Computed values

The dilute limit of As doping in Fe₅Co₄Ge in C2/m, monoclinic was studied in r2SCAN meta-GGA, where its heat of solution of As equals 0.22 eV, its heat of solution of As at saturation equals 0.48 eV and its change of volume by one atom of As equals 0.6 Å³.